Computed values

| Crystal | Space group | Case | Theory | Maximum local spin moment [μ_B] |
|---|---|---|---|---|
| MnNi | Amm2 | - | LDA | 2.280 |
| MgNiCl4 | - | sheet | r2SCAN+rVV10 | 1.607 |